Calculated properties

hybrid DFT (HSE06) gives CsInBr2 [R-3m] (+1.5% biaxial strain in the (0001) plane) a calculated band gap of 3.40 eV.
optB86b-vdW gives V2Zn2C [R-3m] a density of states within about 0.2 eV of the Fermi level of 0.632 states/eV per atom.
SCAN+rVV10 predicts that BaTiF6 [Fm-3m] has a volume of 22.0 Å³ per atom.
r2SCAN-L gives HfZrS2Te2 [P-3m1] (+1% biaxial strain in the (0001) plane) a calculated band gap of 0.00 eV.
SCAN+rVV10 predicts that SbN2Se2 [C2/m] has a volume of 25.1 Å³ per atom.
PET-OMat-S (machine-learned potential) gives Ga2AlPSb2 [P3m1] (+2% biaxial strain in the (10-10) plane) a volume of 27.8 Å³ per atom.
DFT (r2SCAN) gives KAgZrF6 [P312] (at 5 GPa) a lowest optical phonon at the zone centre (negative if imaginary) of -79.42 cm⁻¹, a mean electronic relative permittivity of 2.272, a long-wavelength refractive index (mean over directions) of 1.507 and a birefringence (extraordinary less ordinary index) of -0.071.
MACE-MPA-0 (machine-learned potential) gives MgTi5Al2 [Cmmm] an energy of formation of -0.17 eV per atom.
DFT (LDA) predicts that Cd6S3SeTe2 [P3m1] has a volume of 27.8 Å³ per atom.
DFT (LDA) gives AgAuS [P21/m] (-2% biaxial strain in the (100) plane) (remark: doubtful: the gap is so narrow that the bands may be crossed or inverted) a calculated smallest direct gap of 0.195 eV.
DFT (PBEsol) gives SrNbNO2 [I4cm] a mean lattice thermal conductivity at 300 K of 5.615 W/(m K), a lattice thermal conductivity across the c axis at 300 K of 5.886 W/(m K) and a mean lattice thermal conductivity at 300 K with a single isotope of each element of 5.622 W/(m K).
DFT (PBEsol) predicts that half-Heusler NaMgP [F-43m] (remark: without LO-TO splitting) has a top optical phonon of 267 cm⁻¹.
hybrid DFT (HSE06) predicts that La3FeGe [P4mm] has a calculated band gap of 0.00 eV.
optB86b-vdW gives Rh2Ga2Sn [P-3m1] an energy of formation of -0.44 eV per atom.
DFT (LDA) gives Ba2In2O5 [I-42m] (remark: doubtful: it includes the strain energy of another functional's geometry) an energy of formation of -2.35 eV per atom.
DFT (PBEsol) predicts that Sc3RuAg2 [P4/mmm] (-1% uniaxial strain along [001]) (remark: without LO-TO splitting) has a top optical phonon of 294 cm⁻¹.
hybrid DFT (HSE06) gives Cs2SI2Cl2Br2 [Fmmm] (remark: doubtful: it includes the strain energy of another functional's geometry) an energy of mixing from Cs2SCl4Br2 and Cs2SI4Br2 in the I4/mmm structure of -35.03 meV/atom.
DFT (r2SCAN) gives HfReSi [P-62m] a density of states within about 0.2 eV of the Fermi level of 0.244 states/eV per atom.
WC gives SrYGa2 [Amm2] a volume of 26.4 Å³ per atom.
PET-OMAD-S (machine-learned potential) gives HgZn4Te4S [I-4] an energy of formation of -0.40 eV per atom.
DFT (LDA) gives Hf4InGaO2 [P-6m2] an energy of formation of -1.54 eV per atom.
AFQMC gives Na2SrO2 [P-3m1] a cohesive energy of 3.872 eV/atom.
rVV10 gives VSe2 [R3m] (at 2 GPa) a net moment of 0.30 μB per atom.
hybrid DFT (HSE06) gives W2SO5 [P4mm] (+1.5% biaxial strain in the (110) plane, other dimensions held) (remark: doubtful: two programs disagree under PBEsol) a shortest distance from W to its first shell of neighbours of 1.681 Å.